{"formula": "InAlO3", "sg": "P63/mmc", "xc": "PBEsol", "calculated direct band gap [eV]": 2.596}
{"formula": "hexagonal CsCrTe2O6", "sg": "P63mc, No. 186", "xc": "PBE+U", "average volume per atom [Å³/atom]": 19.1}
{"formula": "monoclinic LaTaO4", "sg": "P2/c, No. 13", "case": "uniaxial strain ε = +0.5% along [001]", "xc": "r²SCAN", "lattice constant a [angstrom]": 5.313, "unit-cell edge length b [angstrom]": 5.711, "c [angstrom]": 5.507, "crystallographic density D_x [g/cm³]": 7.682, "⟨d_NN⟩ [angstrom]": 2.004, "shortest Ta nearest-neighbour distance [angstrom]": 1.867}
{"formula": "β-Li2SO4", "sg": "P21/c, No. 14", "case": "uniaxial strain ε = -1.5% along [010]", "xc": "r²SCAN", "m_e* [mₑ]": 0.63}
{"formula": "monoclinic ordered Ga0.5Al0.5Sb", "sg": "Pm, No. 6", "xc": "HSE06@PBE", "calculated direct band gap [eV]": 1.092}
{"formula": "Hf2ZrTiN4", "sg": "P2/m", "case": "+2% biaxial strain in the (001) plane", "xc": "PBEsol", "lattice constant a [angstrom]": 5.561, "unit-cell edge length b [angstrom]": 3.221, "c [angstrom]": 5.391, "crystallographic density D_x [g/cm³]": 10.12, "⟨d_NN⟩ [angstrom]": 2.238, "shortest Hf nearest-neighbour distance [angstrom]": 2.231}
{"formula": "rhombohedral Co3NiGe4", "sg": "R3, No. 146", "case": "(0001) plane strained biaxially by -1.6%", "xc": "PBEsol", "remark": "doubtful: the k-mesh, or the interpolation on it, may be too coarse", "mean density of states in a window of roughly ±0.2 eV centred on E_F [states/eV per atom]": 0.438}
{"formula": "t-ZrO2", "case": "uniaxial strain ε = -2.4% along [001]", "xc": "RPBE", "wavenumber of the lowest-lying optical phonon at the Brillouin zone centre (negative if imaginary) [1/cm]": 47.47}
{"formula": "orthorhombic In3Na5O4", "sg": "Fmmm, No. 69", "xc": "PBE", "average volume per atom [Å³/atom]": 17.9}
{"formula": "In4P3As", "sg": "P3m1", "xc": "PBE", "remark": "doubtful: the gap is so narrow that the bands may be crossed or inverted", "calculated direct band gap [eV]": 0.062}
{"formula": "trigonal Sc4AlBN6", "sg": "P3m1, No. 156", "xc": "r²SCAN", "m_e* [mₑ]": 0.35}
{"formula": "tetragonal Fe", "sg": "I4/mmm, No. 139", "case": "-1.5% biaxial (001) strain at constant perpendicular cell length", "xc": "PBE", "⟨d_NN⟩ [angstrom]": 2.394, "shortest Fe nearest-neighbour distance [angstrom]": 2.394, "longest Fe bond length in the first coordination shell [angstrom]": 2.508}
{"formula": "β-CoAl", "xc": "PET-OMat-S (machine-learned potential)", "average volume per atom [Å³/atom]": 11.6}
{"formula": "Ag", "xc": "rSCAN", "remark": "doubtful", "mean density of states in a window of roughly ±0.2 eV centred on E_F [states/eV per atom]": 0.259}
{"formula": "monoclinic ordered Mg0.25Zn0.75O", "sg": "Cm, No. 8", "xc": "r²SCAN", "E_f [eV/atom]": -1.94}
{"formula": "hexagonal Li8SnO6", "sg": "P63cm, No. 185", "xc": "PBEsol", "elastic modulus C13 [GPa]": 43.69, "elastic modulus C33 [GPa]": 127.3, "elastic modulus C44 [GPa]": 52.51, "polycrystalline Poisson's ratio ν (Hill average)": 0.256, "longitudinal wave velocity of the polycrystalline aggregate [km s⁻¹]": 6.590, "speed of sound (shear waves, polycrystal) [km s⁻¹]": 3.776}
{"formula": "trigonal GaAl2N3", "sg": "P3m1, No. 156", "xc": "PET-MAD-S 1.6 (machine-learned potential)", "Hill shear modulus [GPa]": 120.4, "E_Hill [GPa]": 299.2, "elastic modulus C11 [GPa]": 370.5, "elastic modulus C12 [GPa]": 122.1, "elastic modulus C13 [GPa]": 96.04, "elastic modulus C33 [GPa]": 372.6}
{"formula": "trigonal Mg4Ta2Se9", "sg": "P-3c1, No. 165", "xc": "LDA", "calculated direct band gap [eV]": 0.405}
{"formula": "rhombohedral Zr3CN", "sg": "R3c, No. 161", "case": "(0001) plane strained biaxially by +1.2%", "xc": "PBE", "average volume per atom [Å³/atom]": 15.3}
{"formula": "cubic ordered Sc0.25Al0.75N", "sg": "Pm-3m, No. 221", "case": "uniaxial strain ε = +3% along [110]", "xc": "PET-MAD-S 1.6 (machine-learned potential)", "wavenumber of the lowest-lying optical phonon at the Brillouin zone centre (negative if imaginary) [1/cm]": 230.3}
{"formula": "1T-HfS2", "xc": "PET-MAD-S 1.6+D3(BJ) (machine-learned potential)", "average volume per atom [Å³/atom]": 22.4}
{"formula": "PtPd2NiSi4", "sg": "Pm", "xc": "MACE-MPA-0 (machine-learned potential)", "E_f [eV/atom]": -0.57}
{"formula": "Ti2HfCN2", "sg": "I4/mmm", "xc": "PBEsol", "E_f [eV/atom]": -1.58}
{"formula": "monoclinic ZnCdSi2O6", "sg": "Cm, No. 8", "xc": "PBEsol", "lattice constant a [angstrom]": 11.53, "unit-cell edge length b [angstrom]": 2.836, "c [angstrom]": 5.968, "crystallographic density D_x [g/cm³]": 5.692, "⟨d_NN⟩ [angstrom]": 1.826, "angle between the a and c axes of the conventional cell [deg]": 99.42}
{"formula": "rhombohedral LaScAl2O6", "sg": "R32, No. 155", "xc": "MACE-MPA-0 (machine-learned potential)", "wavenumber of the lowest-lying optical phonon at the Brillouin zone centre (negative if imaginary) [1/cm]": -226.9}
{"formula": "tetragonal Pb2CuZnO4", "sg": "P4/mmm, No. 123", "xc": "PBE", "mean density of states in a window of roughly ±0.2 eV centred on E_F [states/eV per atom]": 0.105}
{"formula": "trigonal Pb2CdSe3", "sg": "P-3m1, No. 164", "xc": "PBE", "E_f [eV/atom]": -0.53}
{"formula": "trigonal PbSiN2", "sg": "P3m1, No. 156", "case": "+1% biaxial (0001) strain at constant perpendicular cell length", "xc": "LDA", "m_h* (harmonic average over directions) [mₑ]": 0.460}
{"formula": "orthorhombic WGeSi", "sg": "Cmcm, No. 63", "case": "(010) plane strained biaxially by +1%", "xc": "r²SCAN", "calculated electronic band gap [eV]": 0.00}
{"formula": "trigonal ScBN2", "sg": "P3m1, No. 156", "xc": "PBE", "calculated direct band gap [eV]": 2.101}
{"formula": "Mn3GaN", "sg": "Pm-3m", "case": "+1.6% biaxial strain in the (001) plane", "xc": "PBEsol", "mean density of states in a window of roughly ±0.2 eV centred on E_F [states/eV per atom]": 0.701, "near-E_F spin polarization [%]": -29.03, "largest local spin magnetic moment μ_spin [μ_B]": 1.047, "E_strained − E_unstrained [meV/atom]": 9.015, "mean in-plane stress (negative in compression) [GPa]": 8.533, "measured": "unstrained Mn3GaN (cubic, Pm-3m): ordered moment 2.34 μB (for Mn, 4.2 K)"}
{"formula": "antiperovskite Sc3AlC", "xc": "r²SCAN", "longitudinal wave velocity of the polycrystalline aggregate [km s⁻¹]": 8.453, "speed of sound (shear waves, polycrystal) [km s⁻¹]": 5.342, "Debye temperature derived from elastic moduli [K]": 663.6}